Computed values

Formula; Case; Method; Remark; ¹⁷O quadrupolar coupling constant C_Q [MHz]
low-density non-crystalline InGaZnO4 (mass density 5.24 g/cm³); "O atom (bonded to 2 In and 3 Zn; to 2 In and 2 Zn without the defect; 3.80 Å from the defect) at an O vacancy (charge +2; the missing O was bonded to 1 In, 1 Ga and 2 Zn; nearest metals In at 2.3 Å, Zn at 2.4 Å, Zn at 2.5 Å, Ga at 2.8 Å and Zn at 3.4 Å)"; LAK on r2SCAN geometries; "such values missed their lab check; a learned potential made the glass"; -1.68